First-principles data

When a Ga2AlP3(010) slab (Imm2, No. 44) (11.7 Å thin film) is calculated with LDA (remark: doubtful: it includes the strain energy of another functional's geometry), the surface energy σ is 0.95 J/m2.

When the Fe(Ti) defect in TiPN3 (Amm2, No. 38) (substituted fraction x = 1/6) is calculated with r²SCAN, the net spin magnetic moment per cell is 4 μ_B and the highest spin magnetic moment among all atomic sites is 3.098 μ_B.

When HfNCl (R-3m, No. 166) is calculated with HSE06@PBE, the computed widest gap in the density of states around EF is 3.353 eV and the computed gap between the highest occupied and lowest unoccupied levels is 3.353 eV. Experimentally, it has a band gap of 3.5 eV (β, indirect, approximate).

When Co substituting for In in FeIn2S4 (Fd-3m) (25% Co) is calculated with vdW-DF-cx, the mean density of states in a window of roughly ±0.4 eV centred on EF is 0.535 states/eV per atom, the DOS spin polarization near EF is -51.18 %, the net spin magnetic moment per cell is 7.997 μ_B and the highest spin magnetic moment among all atomic sites is 3.301 μ_B.